* aluminum-doped HfO2 in the polar Pca2_1 phase, Al on 6.25% of cation sites with compensating V_O on 1.56% of O sites, in-plane cell vectors of the polar phase's (001) plane scaled by 0% biaxial strain, own orientation of lowest energy, one special quasi-random Hf30Al2O63 cell: HSE06 on r2SCAN+rVV10 geometries (remark: not checked against measurements) energy relative to the polar orthorhombic Pca2_1 film 0.0 meV per formula unit
* monoclinic HfO2, space group P21/c, 0% biaxial strain relative to the polar phase's (001) plane, lowest-energy orientation for this phase: HSE06 on r2SCAN+rVV10 geometries (remark: not checked against measurements) energy relative to the polar orthorhombic Pca2_1 film -58.1 meV per formula unit
* non-polar orthorhombic (Pbcn) HfO2 with Si on 6.25% of the cation sites, clamped to the polar phase's (001) plane at -2% biaxial strain, in its own lowest orientation, one quasi-random Hf30Si2O64 cell: PBEsol (remark: not checked against measurements) energy relative to the polar orthorhombic Pca2_1 film -6.6 meV per formula unit
* O-deficient, Sc-doped monoclinic Hf0.5Zr0.5O2 (P21/c), 6.25% of cation sites holding Sc and 1.56% of O sites empty for charge neutrality, in-plane cell vectors of the polar phase's (001) plane scaled by -1% biaxial strain, own orientation of lowest energy, one special quasi-random Hf15Zr15Sc2O63 cell: r2SCAN+rVV10 (remark: not checked against measurements) energy relative to the polar orthorhombic Pca2_1 film -29.7 meV per formula unit
* m-phase HfO2 (P21/c), uncompensated V_O site fraction 1.56%, pseudomorphic to the polar phase's (001) plane biaxially strained by -2%, adopting its own minimum-energy orientation, Hf32O63 cell: LDA (remark: not checked against measurements) energy relative to the polar orthorhombic Pca2_1 film -34.8 meV per formula unit
* monoclinic (P21/c) ZrO2 with Ca on 3.12% of the cation sites and compensating vacancies on 1.56% of the O sites, clamped to the polar phase's (001) plane at +2% biaxial strain, in its own lowest orientation, one quasi-random Zr31CaO63 cell: LDA (remark: not checked against measurements) energy relative to the polar orthorhombic Pca2_1 film -65.1 meV per formula unit
* Mg:ZrO2 in the antipolar Pbca phase, 3.12 cation% Mg, with compensating V_O on 1.56% of O sites, in-plane cell vectors of the polar phase's (001) plane scaled by -1% biaxial strain, own orientation of lowest energy, one special quasi-random Zr31MgO63 cell: r2SCAN+rVV10 (remark: not checked against measurements) energy relative to the polar orthorhombic Pca2_1 film -15.8 meV per formula unit
* tetragonal (P42/nmc) ZrO2 with Sc on 6.25% of the cation sites and compensating vacancies on 1.56% of the O sites, clamped to the polar phase's (111) plane at 0% biaxial strain, in its own lowest orientation, one quasi-random Zr30Sc2O63 cell: PBEsol (remark: the same calculation in r2SCAN+rVV10 missed its lab check) energy relative to the polar orthorhombic Pca2_1 film 11.5 meV per formula unit
* o-HfO2 (Pca2₁, polar) with 3.12% of O sites vacant and uncompensated, pseudomorphic to the polar phase's (111) plane biaxially strained by -2%, adopting its own minimum-energy orientation, Hf32O62 cell: r2SCAN (remark: not checked against measurements) energy relative to the polar orthorhombic Pca2_1 film -0.4 meV per formula unit
* monoclinic (P21/c) ZrO2 with Sr on 3.12% of the cation sites and compensating vacancies on 1.56% of the O sites, clamped to the polar phase's (111) plane at +2% biaxial strain, in its own lowest orientation, one quasi-random Zr31SrO63 cell: r2SCAN+rVV10 (remark: not checked against measurements) energy relative to the polar orthorhombic Pca2_1 film -6.1 meV per formula unit
* tetragonal P42/nmc Hf0.5Zr0.5O2 with La substituting 6.25% of the cation sites and charge-compensating vacancies on 1.56% of the O sites, in-plane cell vectors of the polar phase's (111) plane scaled by -2% biaxial strain, own orientation of lowest energy, one special quasi-random Hf15Zr15La2O63 cell: LDA (remark: the same calculation in r2SCAN+rVV10 missed its lab check; the tetragonal cell is distorted, and is tetragonal only on average) energy relative to the polar orthorhombic Pca2_1 film -18.9 meV per formula unit
* polar orthorhombic (Pca21) ZrO2 with Ge on 6.25% of the cation sites, clamped to the polar phase's (111) plane at +1% biaxial strain, in its own lowest orientation, one quasi-random Zr30Ge2O64 cell: r2SCAN (remark: not checked against measurements) energy relative to the polar orthorhombic Pca2_1 film 0.0 meV per formula unit
* HfO2 + 6.25 at.% Ti (cation basis), orthorhombic Pbca, antipolar, in-plane cell vectors of the polar phase's (111) plane scaled by 0% biaxial strain, own orientation of lowest energy, one special quasi-random Hf30Ti2O64 cell: PBEsol (remark: not checked against measurements) energy relative to the polar orthorhombic Pca2_1 film -13.7 meV per formula unit
* O-deficient, Mg-doped monoclinic Hf0.5Zr0.5O2 (P21/c), 3.12% of cation sites holding Mg and 1.56% of O sites empty for charge neutrality, in-plane cell vectors of the polar phase's (111) plane scaled by +3% biaxial strain, own orientation of lowest energy, one special quasi-random Zr16Hf15MgO63 cell: r2SCAN (remark: not checked against measurements) energy relative to the polar orthorhombic Pca2_1 film -49.9 meV per formula unit
* O-deficient, Al-doped monoclinic ZrO2 (P21/c), 6.25% of cation sites holding Al and 1.56% of O sites empty for charge neutrality, in-plane cell vectors of the polar phase's (001) plane scaled by +1% biaxial strain, own orientation of lowest energy, one special quasi-random Zr30Al2O63 cell: HSE06 on r2SCAN+rVV10 geometries (remark: not checked against measurements) energy relative to the polar orthorhombic Pca2_1 film -61.6 meV per formula unit
* aluminum-doped Hf0.5Zr0.5O2 in the polar Pca2_1 phase, Al on 6.25% of cation sites with compensating V_O on 1.56% of O sites, in-plane cell vectors of the polar phase's (001) plane scaled by -3% biaxial strain, own orientation of lowest energy, one special quasi-random Hf15Zr15Al2O63 cell: r2SCAN (remark: not checked against measurements) energy relative to the polar orthorhombic Pca2_1 film -54.3 meV per formula unit